Computed values

Crystal & Symmetry & Case & Method & Calculated Eg [eV] & experiment \\
\hline
PbCd2ZnSe4 & Cm & (010) in-plane biaxial strain of +1.6% & B3LYP & 1.24 & - \\
IrAgCu2Ga4 & P3m1 & on the lattice of IrAgCu2Al4 & r²SCAN & 0.00 & - \\
Fe2Pt2Pd5 & C2/m & spins ferromagnetic & OFR2 & 0.00 & - \\
β-digallium triselenide & Cc & - & r²SCAN & 1.60 & band gap = 1.96 eV (β, 300 K, indirect, electroabsorption) \\
PtNi3S6 & R-3 & R-3 chemical order, 50% hetero-pairs & HSE06 & 0.00 & - \\
AlB4N5 & I-4 & - & rVV10 & 4.21 & - \\
hafnium zirconate & P21/c & - & GGA-PBEsol & 3.68 & - \\
Ti4ZrFe5 & P4/mmm & - & HSE06 & 0.00 & - \\
TaZn7 & Fm-3m & uniaxial strain ∥ [111]: +3%, transverse dimensions constant & HSEsol & 0.00 & - \\
Sn4S2OSe3Te2 & Pm & - & rev-vdW-DF2 & 0.00 & - \\
Nb2MoO8 & Cmm2 & - & GW (G0W0 from PBEsol) & 2.73 & - \\
UPt4B & P6/mmm & - & PBEsol+SOC & 0.00 & - \\